RPBE gives calcite-type AlBO3 (R-3c) (-1.5% biaxial strain in the (0001) plane) a calculated E_g^dir of 6.155 eV.
DFT (PBEsol) gives Mo4GaSe8 (F-43m) (remark: doubtful: the smearing may have much effect on the result) a spin polarisation in the vicinity of the Fermi level of -20.43 % and a largest atomic spin magnetic moment of 0.167 μB.